Relaxed structures from a DFT study of hexafluorobutadiene adsorbed on Si0.5Ge0.5(100), with OH on each dimer's Si and H on its Ge, on alternate sides of the row

They can include metastable forms and reference structures, such as a clean host or a free molecule. Learned potentials proposed many of the starting structures, and made any amorphous part.

A slab (C4F6Ge28H24O4Si28), relaxed in r2SCAN+rVV10 with the first 32 atoms held:
94
Lattice="11.0667 0 0 0 11.0667 0 0 0 32" pbc="T T F"
H 3.598 0.842 5.015
H 9.121 0.841 5.006
H 4.704 1.916 5.021
H 10.257 1.954 5.036
H 0.807 3.582 5.037
H 6.372 3.599 5.017
H 1.93 4.685 5.029
H 7.483 4.721 5.046
H 9.133 6.326 5.044
H 3.584 6.371 5
H 4.724 7.489 5.036
H 10.237 7.505 5.044
H 0.831 9.102 5.049
H 6.342 9.119 5.042
H 1.928 10.234 5.017
H 7.467 10.225 5.018
Ge 2.767 0 5.959
Ge 8.3 0 5.959
Si 0 2.767 5.959
Ge 5.533 2.767 5.959
Ge 2.767 5.533 5.959
Si 8.3 5.533 5.959
Si 0 8.3 5.959
Si 5.533 8.3 5.959
Si 1.383 1.383 7.343
Ge 6.917 1.383 7.343
Si 4.15 4.15 7.343
Ge 9.683 4.15 7.343
Si 1.383 6.917 7.343
Si 6.917 6.917 7.343
Ge 4.15 9.683 7.343
Ge 9.683 9.683 7.343
Si 2.724 2.808 8.674
Si 0.048 5.517 8.702
Ge 5.537 5.53 8.721
Ge 2.755 8.275 8.742
Si 8.255 8.307 8.687
Si 5.546 11.051 8.715
Ge 0.002 0.04 8.762
Ge 8.333 2.738 8.787
Ge 4.115 1.387 9.99
Ge 9.663 6.908 9.986
Si 1.367 4.133 10.129
Si 6.933 4.157 10.064
Si 1.399 9.695 10.063
Si 9.716 1.393 10.225
Ge 4.166 6.916 10.219
Ge 6.904 9.672 10.166
Ge 5.533 2.774 11.379
Si 8.283 5.544 11.352
Ge 11.05 8.325 11.378
Si 2.773 11.051 11.363
Si 0.039 2.764 11.563
Ge 2.729 5.494 11.611
Si 5.538 8.308 11.635
Ge 8.337 11.062 11.635
Si 1.45 1.29 12.81
Ge 9.638 4.23 12.833
Si 6.988 6.843 12.834
Si 4.086 9.764 12.846
Ge 6.828 1.428 12.943
Ge 1.293 6.981 12.935
Si 9.764 9.611 12.921
Ge 4.212 4.081 12.957
Si 5 0.436 14.136
Ge 3.254 2.168 14.137
Ge 7.778 3.333 14.137
Si 6.049 5.09 14.113
Si 10.532 6.019 14.134
Ge 8.803 7.769 14.121
Ge 2.255 8.888 14.124
Si 0.485 10.609 14.08
H 2.797 2.499 15.571
H 8.24 2.989 15.56
O 5.581 5.543 15.645
H 8.369 8.13 15.554
H 2.648 8.542 15.572
O 0.005 11.053 15.605
O 10.872 5.451 15.659
O 5.353 10.953 15.655
H 6.078 6.264 16.042
H 0.585 0.586 16.082
H 5.808 0.496 16.246
H 0.326 6.024 16.228
F 8.212 5.553 17.17
F 6.856 1.808 17.495
F 4.641 3.325 17.524
C 6.911 3.084 17.967
C 5.773 3.777 17.991
C 8.76 4.709 18.012
C 8.201 3.555 18.38
F 5.667 4.983 18.489
F 9.89 5.156 18.495
F 8.892 2.762 19.225

A slab (C4F6Ge28H24O4Si28), relaxed in r2SCAN+rVV10 with the first 32 atoms held:
94
Lattice="11.0667 0 0 0 11.0667 0 0 0 32" pbc="T T F"
H 3.598 0.842 5.015
H 9.121 0.841 5.006
H 4.704 1.916 5.021
H 10.257 1.954 5.036
H 0.807 3.582 5.037
H 6.372 3.599 5.017
H 1.93 4.685 5.029
H 7.483 4.721 5.046
H 9.133 6.326 5.044
H 3.584 6.371 5
H 4.724 7.489 5.036
H 10.237 7.505 5.044
H 0.831 9.102 5.049
H 6.342 9.119 5.042
H 1.928 10.234 5.017
H 7.467 10.225 5.018
Ge 2.767 0 5.959
Ge 8.3 0 5.959
Si 0 2.767 5.959
Ge 5.533 2.767 5.959
Ge 2.767 5.533 5.959
Si 8.3 5.533 5.959
Si 0 8.3 5.959
Si 5.533 8.3 5.959
Si 1.383 1.383 7.343
Ge 6.917 1.383 7.343
Si 4.15 4.15 7.343
Ge 9.683 4.15 7.343
Si 1.383 6.917 7.343
Si 6.917 6.917 7.343
Ge 4.15 9.683 7.343
Ge 9.683 9.683 7.343
Si 2.722 2.811 8.673
Si 0.046 5.518 8.703
Ge 5.539 5.528 8.722
Ge 2.755 8.275 8.742
Si 8.258 8.305 8.688
Si 5.547 11.051 8.714
Ge 0 0.041 8.761
Ge 8.333 2.738 8.788
Ge 4.116 1.392 9.983
Ge 9.662 6.904 9.992
Si 1.363 4.133 10.13
Si 6.936 4.158 10.068
Si 1.395 9.695 10.06
Si 9.717 1.394 10.227
Ge 4.168 6.915 10.216
Ge 6.908 9.673 10.164
Si 2.769 11.06 11.35
Ge 5.532 2.774 11.379
Si 8.284 5.54 11.365
Ge 11.051 8.323 11.38
Si 0.034 2.768 11.57
Ge 2.727 5.495 11.608
Si 5.545 8.305 11.626
Ge 8.339 11.06 11.636
Si 1.448 1.291 12.807
Si 6.988 6.844 12.84
Si 4.086 9.766 12.814
Ge 6.832 1.43 12.945
Ge 9.639 4.23 12.858
Ge 1.294 6.978 12.938
Si 9.764 9.608 12.925
Ge 4.207 4.081 12.953
Si 4.993 0.429 14.108
Ge 3.255 2.165 14.133
Si 6.039 5.089 14.112
Ge 8.805 7.766 14.128
Ge 2.265 8.895 14.098
Si 0.489 10.607 14.076
Ge 7.767 3.334 14.158
Si 10.543 6.021 14.156
H 2.706 8.586 15.535
H 2.822 2.485 15.577
H 8.165 2.995 15.607
O 5.553 5.535 15.639
H 8.366 8.13 15.559
O 5.329 10.925 15.634
O 0.018 11.046 15.605
O 10.893 5.467 15.673
H 0.607 0.566 16.087
H 6.156 6.108 16.123
H 5.845 0.434 16.206
H 0.4 6.008 16.225
F 5.485 8.232 17.049
F 3.028 4.822 17.383
F 1.646 7.132 17.383
C 2.929 7.102 17.837
C 3.548 5.922 17.855
C 4.681 8.832 17.892
C 3.488 8.356 18.253
F 4.744 5.74 18.357
F 5.206 9.922 18.388
F 2.743 9.099 19.098

A slab (C4F6Ge28H24O4Si28), relaxed in r2SCAN+rVV10 with the first 32 atoms held:
94
Lattice="11.0667 0 0 0 11.0667 0 0 0 32" pbc="T T F"
H 3.598 0.842 5.015
H 9.121 0.841 5.006
H 4.704 1.916 5.021
H 10.257 1.954 5.036
H 0.807 3.582 5.037
H 6.372 3.599 5.017
H 1.93 4.685 5.029
H 7.483 4.721 5.046
H 9.133 6.326 5.044
H 3.584 6.371 5
H 4.724 7.489 5.036
H 10.237 7.505 5.044
H 0.831 9.102 5.049
H 6.342 9.119 5.042
H 1.928 10.234 5.017
H 7.467 10.225 5.018
Ge 2.767 0 5.959
Ge 8.3 0 5.959
Si 0 2.767 5.959
Ge 5.533 2.767 5.959
Ge 2.767 5.533 5.959
Si 8.3 5.533 5.959
Si 0 8.3 5.959
Si 5.533 8.3 5.959
Si 1.383 1.383 7.343
Ge 6.917 1.383 7.343
Si 4.15 4.15 7.343
Ge 9.683 4.15 7.343
Si 1.383 6.917 7.343
Si 6.917 6.917 7.343
Ge 4.15 9.683 7.343
Ge 9.683 9.683 7.343
Si 2.722 2.808 8.675
Si 0.045 5.518 8.703
Ge 5.538 5.529 8.722
Ge 2.755 8.275 8.741
Si 8.256 8.306 8.69
Si 5.548 11.049 8.713
Ge 0.001 0.042 8.762
Ge 8.334 2.738 8.786
Ge 4.116 1.385 9.985
Ge 9.661 6.905 9.993
Si 1.362 4.133 10.129
Si 6.938 4.157 10.065
Si 1.397 9.694 10.06
Si 9.715 1.394 10.226
Ge 4.167 6.918 10.216
Ge 6.905 9.673 10.168
Ge 5.536 2.769 11.371
Si 8.284 5.538 11.367
Ge 11.05 8.327 11.379
Si 2.773 11.049 11.357
Si 0.034 2.766 11.569
Ge 2.725 5.497 11.603
Si 5.539 8.308 11.634
Ge 8.338 11.064 11.639
Si 1.45 1.288 12.802
Si 6.985 6.845 12.84
Si 4.085 9.763 12.841
Ge 6.828 1.431 12.947
Ge 4.211 4.082 12.933
Ge 9.637 4.226 12.861
Ge 1.293 6.982 12.933
Si 9.767 9.615 12.926
Si 4.995 0.435 14.129
Ge 3.256 2.174 14.117
Si 6.031 5.09 14.107
Si 10.537 6.029 14.145
Ge 8.803 7.773 14.121
Ge 2.258 8.885 14.124
Si 0.493 10.61 14.081
Ge 7.763 3.335 14.16
H 2.794 2.521 15.542
H 8.173 2.991 15.603
O 5.5 5.521 15.62
H 8.373 8.129 15.558
H 2.655 8.538 15.57
O 5.338 10.937 15.647
O 0.025 11.062 15.608
O 10.887 5.49 15.674
H 0.609 0.604 16.071
H 6.041 6.132 16.128
H 5.741 0.479 16.272
H 0.199 6.128 16.286
F 1.611 3.572 17.652
F 6.479 1.953 17.801
F 3.843 2.078 17.89
C 5.872 3.125 17.866
C 4.54 3.227 17.918
F 6.722 4.116 17.905
C 2.442 4.552 17.895
C 3.769 4.438 18.02
F 1.821 5.705 18.035
F 4.461 5.555 18.289

A slab (C4F6Ge28H24O4Si28), relaxed in r2SCAN+rVV10 with the first 32 atoms held:
94
Lattice="11.0667 0 0 0 11.0667 0 0 0 32" pbc="T T F"
H 3.598 0.842 5.015
H 9.121 0.841 5.006
H 4.704 1.916 5.021
H 10.257 1.954 5.036
H 0.807 3.582 5.037
H 6.372 3.599 5.017
H 1.93 4.685 5.029
H 7.483 4.721 5.046
H 9.133 6.326 5.044
H 3.584 6.371 5
H 4.724 7.489 5.036
H 10.237 7.505 5.044
H 0.831 9.102 5.049
H 6.342 9.119 5.042
H 1.928 10.234 5.017
H 7.467 10.225 5.018
Ge 2.767 0 5.959
Ge 8.3 0 5.959
Si 0 2.767 5.959
Ge 5.533 2.767 5.959
Ge 2.767 5.533 5.959
Si 8.3 5.533 5.959
Si 0 8.3 5.959
Si 5.533 8.3 5.959
Si 1.383 1.383 7.343
Ge 6.917 1.383 7.343
Si 4.15 4.15 7.343
Ge 9.683 4.15 7.343
Si 1.383 6.917 7.343
Si 6.917 6.917 7.343
Ge 4.15 9.683 7.343
Ge 9.683 9.683 7.343
Si 2.723 2.808 8.676
Si 0.047 5.515 8.703
Ge 5.538 5.529 8.721
Ge 2.758 8.274 8.74
Si 8.256 8.304 8.689
Si 5.545 11.051 8.715
Ge 0.002 0.042 8.76
Ge 8.334 2.739 8.786
Ge 4.114 1.388 9.993
Ge 9.66 6.9 9.989
Si 1.365 4.131 10.133
Si 6.936 4.158 10.065
Si 1.403 9.697 10.055
Si 9.72 1.399 10.223
Ge 4.166 6.913 10.217
Ge 6.903 9.671 10.164
Ge 5.533 2.778 11.378
Si 8.28 5.538 11.367
Ge 11.058 8.321 11.362
Si 2.768 11.053 11.365
Ge 8.338 0 11.623
Si 0.036 2.766 11.576
Ge 2.731 5.49 11.611
Si 5.54 8.302 11.631
Si 1.45 1.291 12.823
Si 6.98 6.84 12.843
Si 4.083 9.755 12.837
Ge 6.836 1.433 12.937
Ge 9.634 4.226 12.861
Ge 1.292 6.979 12.928
Si 9.77 9.613 12.891
Ge 4.217 4.083 12.96
Si 5.007 0.427 14.107
Ge 3.266 2.164 14.14
Si 6.04 5.093 14.139
Si 10.531 6.033 14.139
Ge 8.806 7.784 14.092
Ge 2.255 8.882 14.119
Si 0.482 10.595 14.07
Ge 7.766 3.332 14.166
H 8.396 8.189 15.515
H 2.839 2.488 15.586
H 8.174 2.977 15.608
H 2.643 8.54 15.569
O 5.384 10.936 15.629
O 11.04 11.004 15.601
O 5.544 5.526 15.655
O 10.866 5.496 15.67
H 0.549 0.518 16.106
H 5.898 0.468 16.179
H 6.14 6.061 16.191
H 0.259 6.103 16.257
F 8.189 10.981 16.933
F 7.23 7.142 17.546
F 4.867 8.431 17.52
C 8.823 10.266 17.83
C 7.161 8.449 17.92
C 5.956 9.02 17.93
C 8.397 9.082 18.276
F 9.888 10.869 18.286
F 5.738 10.239 18.359
F 9.174 8.43 19.168

A slab (C4F6Ge28H24O4Si28), relaxed in r2SCAN+rVV10 with the first 32 atoms held:
94
Lattice="11.0667 0 0 0 11.0667 0 0 0 32" pbc="T T F"
H 3.598 0.842 5.015
H 9.121 0.841 5.006
H 4.704 1.916 5.021
H 10.257 1.954 5.036
H 0.807 3.582 5.037
H 6.372 3.599 5.017
H 1.93 4.685 5.029
H 7.483 4.721 5.046
H 9.133 6.326 5.044
H 3.584 6.371 5
H 4.724 7.489 5.036
H 10.237 7.505 5.044
H 0.831 9.102 5.049
H 6.342 9.119 5.042
H 1.928 10.234 5.017
H 7.467 10.225 5.018
Ge 2.767 0 5.959
Ge 8.3 0 5.959
Si 0 2.767 5.959
Ge 5.533 2.767 5.959
Ge 2.767 5.533 5.959
Si 8.3 5.533 5.959
Si 0 8.3 5.959
Si 5.533 8.3 5.959
Si 1.383 1.383 7.343
Ge 6.917 1.383 7.343
Si 4.15 4.15 7.343
Ge 9.683 4.15 7.343
Si 1.383 6.917 7.343
Si 6.917 6.917 7.343
Ge 4.15 9.683 7.343
Ge 9.683 9.683 7.343
Si 2.731 2.806 8.678
Si 0.042 5.518 8.708
Ge 5.532 5.534 8.721
Ge 2.756 8.275 8.741
Si 8.264 8.286 8.686
Si 5.54 11.063 8.713
Ge 0.001 0.044 8.76
Ge 8.334 2.74 8.784
Ge 4.127 1.403 10.018
Ge 9.655 6.887 10.023
Si 1.372 4.136 10.123
Si 6.935 4.163 10.057
Si 1.402 9.699 10.054
Ge 6.9 9.66 10.122
Si 9.719 1.405 10.22
Ge 4.157 6.91 10.223
Ge 5.562 2.805 11.409
Si 8.249 5.519 11.401
Ge 11.064 8.322 11.373
Si 2.765 11.059 11.365
Si 0.044 2.783 11.563
Ge 2.725 5.482 11.626
Si 5.534 8.325 11.603
Ge 8.336 11.032 11.572
Si 1.445 1.302 12.816
Si 6.992 6.903 12.826
Si 4.066 9.745 12.829
Ge 6.814 1.351 12.889
Ge 9.664 4.258 12.873
Ge 1.292 6.983 12.947
Si 9.776 9.633 12.884
Ge 4.221 4.076 12.987
Si 4.983 0.396 14.115
Ge 3.26 2.149 14.142
Ge 8.797 7.841 14.111
Ge 2.248 8.89 14.125
Si 0.488 10.608 14.068
Ge 8.307 2.727 14.211
Si 5.607 5.608 14.214
Si 10.526 6.093 14.177
H 9.273 1.777 14.936
O 4.659 6.735 14.962
H 8.367 8.26 15.52
H 2.84 2.471 15.589
H 2.614 8.6 15.586
O 5.336 10.902 15.629
O 0.007 11.012 15.605
C 6.646 4.853 15.717
O 10.985 5.691 15.71
F 6.033 2.611 15.841
C 7.182 3.424 15.788
H 4.249 6.497 15.799
F 7.745 5.667 15.952
H 0.65 0.403 16.153
H 5.672 0.494 16.244
H 10.315 5.284 16.269
F 5.831 5.025 16.828
C 7.961 3.199 17.036
F 9.263 3.569 16.966
C 7.555 2.672 18.188
F 6.329 2.281 18.444
F 8.358 2.455 19.203
